First-principles data

According to DFT (r2SCAN), O interstitial (O_i) near the interface, o-HfO₂(100) on a-SiO₂ (in a-SiO₂ 0.5 Å from interface 1, nearest neighbours 1 Hf + 1 O when q = +1, 1 Hf + 1 Si when q = -2) (remark: one site in one model; the same calculation in HSE06 missed its lab check) has a Fermi energy, from the orthorhombic HfO₂ VBM, at which charge states +1 and -2 are equally stable of 1.18 eV.